| Crystal | Space group | System | Method | Result |
|---|---|---|---|---|
| ScAu₅ | F-43m | lattice fixed to that of YAu₅ | PBEsol+SOC | density of states within about 0.2 eV of the Fermi energy 0.579 states/eV per atom |
| ZrPtZn | P-62m | - | r²SCAN | density of states within about 0.2 eV of the Fermi energy 0.591 states/eV per atom; GH 54.35 GPa; Hill Young's modulus EH 146.5 GPa; elastic tensor component C11 239.8 GPa; elastic tensor component C12 130.6 GPa; elastic tensor component C13 134.0 GPa |
| WZr₂TiN₄ | Pmm2 | - | MS2 | density of states within about 0.2 eV of the Fermi energy 0.385 states/eV per atom |
| Ti₅In₃ | Cmmm | - | AM05 | density of states within about 0.2 eV of the Fermi energy 1.260 states/eV per atom |
| Y₃Ga | Pm-3m | - | LDA | density of states within about 0.2 eV of the Fermi energy 1.164 states/eV per atom; average band velocity magnitude at EF 3.003 10⁵ m/s |
| SrTiPt₂In | I-4m2 | - | HSE06 | density of states within about 0.2 eV of the Fermi energy 0.762 states/eV per atom; elastic tensor component C11 90.95 GPa; elastic tensor component C12 113.6 GPa; elastic tensor component C13 92.04 GPa; elastic tensor component C33 169.8 GPa; elastic tensor component C44 16.16 GPa |
| TiTaSi₃C₅ | P3m1 | - | PBEsol | density of states within about 0.2 eV of the Fermi energy 0.411 states/eV per atom; GH 87.93 GPa; Hill Young's modulus EH 230.2 GPa; elastic tensor component C11 372.6 GPa; elastic tensor component C12 120.3 GPa; elastic tensor component C13 114.0 GPa |
| Ir₂CuAl₆ | P-3m1 | - | optB88-vdW | density of states within about 0.2 eV of the Fermi energy 0.443 states/eV per atom |
| TaVWRu | P4mm | -4.5% uniaxial strain along [110], other dimensions held | PBEsol | density of states within about 0.2 eV of the Fermi energy 0.497 states/eV per atom; average band velocity magnitude at EF 3.662 10⁵ m/s; strain energy 41.72 meV atom⁻¹; uniaxial stress (tension positive) -20.72 GPa |
| Li₂CuSn | F-43m | - | WC | density of states within about 0.2 eV of the Fermi energy 0.255 states/eV per atom; average band velocity magnitude at EF 10.02 10⁵ m/s |
| ruthenium (Ru) | - | +3% axial strain in the [11-20] direction | LDA | density of states within about 0.2 eV of the Fermi energy 0.775 states/eV per atom; average band velocity magnitude at EF 6.666 10⁵ m/s; strain energy 18.69 meV atom⁻¹; uniaxial stress (tension positive) 14.59 GPa |
| Ag₂ZnAsS₄ | I-42m | lattice fixed to that of Cu₂ZnAsS₄ | r2SCAN+SOC | density of states within about 0.2 eV of the Fermi energy 0.272 states/eV per atom |
| Zr₂Fe₂Al | Immm | -1.5% axial strain in the [100] direction | revTPSS | density of states within about 0.2 eV of the Fermi energy 0.735 states/eV per atom |
| delta-tungsten carbide | - | under +6.75% shear between [0001] and [11-20] | SCAN | density of states within about 0.2 eV of the Fermi energy 0.148 states/eV per atom; strain energy 48.29 meV atom⁻¹; shearing stress 21.90 GPa |
| Au₅Al | P4/mmm | lattice fixed to that of Pt₅Al | LDA | density of states within about 0.2 eV of the Fermi energy 0.254 states/eV per atom |
| W₅Ti₃ | Pm | - | TPSS | density of states within about 0.2 eV of the Fermi energy 0.991 states/eV per atom |